## CoZnON [P4/nmm]
DFT-r2SCAN results
N 2p orbital occupancy per atom: 4.7
band center ε_2p − E_VBM of occupied N states: -3.55 eV

## LiTlSn2I6 [R3]
r²SCAN+rVV10 results
Tl 6s orbital occupancy per atom: 2.0
band center ε_6s − E_VBM of occupied Tl states: -4.73 eV
Tl 6p orbital occupancy per atom: 1.0
Sn 5s orbital occupancy per atom: 1.9
band center ε_5s − E_VBM of occupied Sn states: -5.97 eV
Sn 5p orbital occupancy per atom: 1.7